Calculated properties

* the gas-phase reaction Zn(OtBu)2 + H2S → Zn(OtBu)(SH) + tBuOH: transition-state theory on ωB97M-V//PBE0-D3(BJ) (remark: not checked against measurements; the reactants first form a complex; the barrier from the reactants' complex may be much higher) common logarithm of the pseudo-unimolecular rate constant in s⁻¹ at 200 °C with the co-reactant at 100 Pa 3.3, common logarithm of the pseudo-unimolecular rate constant in s⁻¹ at 300 °C with the co-reactant at 100 Pa 3.1, common logarithm of the pseudo-unimolecular rate constant in s⁻¹ at 400 °C with the co-reactant at 100 Pa 2.9
* gas-phase reaction Co(EtCp)2 + HF → Co(EtCp)F + EtCpH: transition-state theory on ωB97M-V//PBE0-D3(BJ) (remark: not checked against measurements; a ground state's spin is unsure; the products need a change of spin; the barrier from the reactants' complex may be much higher) common logarithm of the pseudo-unimolecular rate constant in s⁻¹ at 200 °C with the co-reactant at 100 Pa -5.7, common logarithm of the pseudo-unimolecular rate constant in s⁻¹ at 300 °C with the co-reactant at 100 Pa -4.2, common logarithm of the pseudo-unimolecular rate constant in s⁻¹ at 400 °C with the co-reactant at 100 Pa -3.2
* the gas-phase reaction Nb(NMe2)5 + H2 → NbH(NMe2)4 + HNMe2: transition-state theory on ωB97M-V//PBE0-D3(BJ) (remark: not checked against measurements) common logarithm of the pseudo-unimolecular rate constant in s⁻¹ at 200 °C with the co-reactant at 100 Pa -6.9, common logarithm of the pseudo-unimolecular rate constant in s⁻¹ at 300 °C with the co-reactant at 100 Pa -5.0, common logarithm of the pseudo-unimolecular rate constant in s⁻¹ at 400 °C with the co-reactant at 100 Pa -3.7
* the gas-phase reaction Mo(Me-amd)3 + H2 → MoH(Me-amd)2 + HMe-amd, Me-amd: N,N'-dimethylacetamidinato: transition-state theory on PBE0-D3(BJ) (remark: not checked against measurements; oxidative addition wasn't searched) common logarithm of the pseudo-unimolecular rate constant in s⁻¹ at 200 °C with the co-reactant at 100 Pa -12.8, common logarithm of the pseudo-unimolecular rate constant in s⁻¹ at 300 °C with the co-reactant at 100 Pa -10.0, common logarithm of the pseudo-unimolecular rate constant in s⁻¹ at 400 °C with the co-reactant at 100 Pa -8.0
* the gas-phase reaction Zr(NMe2)4 + NH3 → Zr(NH2)(NMe2)3 + HNMe2: transition-state theory on CCSD(T)//PBE0-D3(BJ) (remark: not checked against measurements; the saddle lies below the separated products; the barrier from the reactants' complex may be much higher) common logarithm of the pseudo-unimolecular rate constant in s⁻¹ at 200 °C with the co-reactant at 100 Pa 0.4, common logarithm of the pseudo-unimolecular rate constant in s⁻¹ at 300 °C with the co-reactant at 100 Pa 0.7, common logarithm of the pseudo-unimolecular rate constant in s⁻¹ at 400 °C with the co-reactant at 100 Pa 1.0
* the gas-phase reaction PI3 + NH3 → PI2(NH2) + HI: transition-state theory on r²SCAN-D4//PBE0-D3(BJ) (remark: not checked against measurements; the barrier from the reactants' complex may be much higher) common logarithm of the pseudo-unimolecular rate constant in s⁻¹ at 200 °C with the co-reactant at 100 Pa 0.0, common logarithm of the pseudo-unimolecular rate constant in s⁻¹ at 300 °C with the co-reactant at 100 Pa 0.5, common logarithm of the pseudo-unimolecular rate constant in s⁻¹ at 400 °C with the co-reactant at 100 Pa 0.9
* gas-phase reaction NiBr2 + SiH4 → NiHBr + SiH3Br: transition-state theory on PBE0-D3(BJ) (remark: not checked against measurements; the saddle lies below the separated products; oxidative addition wasn't searched) common logarithm of the pseudo-unimolecular rate constant in s⁻¹ at 200 °C with the co-reactant at 100 Pa -1.2, common logarithm of the pseudo-unimolecular rate constant in s⁻¹ at 300 °C with the co-reactant at 100 Pa -0.2, common logarithm of the pseudo-unimolecular rate constant in s⁻¹ at 400 °C with the co-reactant at 100 Pa 0.5
* gas-phase reaction AlMe2(OiPr) + HF → AlMe2F + iPrOH: transition-state theory on PBE0-D3(BJ) (remark: not checked against measurements; the reactants first form a complex; the barrier from the reactants' complex may be much higher) common logarithm of the pseudo-unimolecular rate constant in s⁻¹ at 300 °C with the co-reactant at 100 Pa 6.3, common logarithm of the pseudo-unimolecular rate constant in s⁻¹ at 400 °C with the co-reactant at 100 Pa 5.8